Task: estimate the r2SCAN result for Mg2Ga9Sn in P4/mmm.
Answer: ε′(633 nm) -52 and dielectric loss factor ε″ at 633 nm wavelength 21